| Crystal | Symmetry | Theory | Result |
|---|---|---|---|
| tetragonal LaNiCuAl2 | P4/nmm, no. 129 | DFT (r2SCAN) | Ni–Al nearest-neighbor distance 2.43 angstrom; Cu–Al nearest-neighbor distance 2.49 angstrom; La–Al nearest-neighbor distance 3.26 angstrom |
| CuAgAu3 | C2/m | DFT (r2SCAN) | NN Au–Au separation 2.72 angstrom; Cu–Au nearest-neighbor distance 2.72 angstrom; Ag–Au nearest-neighbor distance 2.81 angstrom |
| tetragonal CoIr4 | I4/m, no. 87 | DFT (r2SCAN) | NN Ir–Ir separation 2.66 angstrom; Co–Ir nearest-neighbor distance 2.67 angstrom |
| tetragonal FeRh2Pt | I-4m2, no. 119 | DFT (r2SCAN) | Fe–Pt nearest-neighbor distance 2.70 angstrom; Fe–Rh nearest-neighbor distance 2.70 angstrom; NN Rh–Rh separation 2.70 angstrom |